Calculations on a Ti vacancy in a stack of amorphous ZrO2 between TiN(001) electrodes with 5.2 more O per nm² (at interface 1, in the electrode monolayer next to the oxide, with 5 N–defect and 1 O–defect bonds, 8.6×10¹³ cm⁻²) with LAK (remark: one site in one model; includes another atom's leaving its site; includes a wider rearrangement of the stack; not checked against measurements) yield a formation energy at the electrode Fermi level, referenced to hcp Ti of 3.90 eV.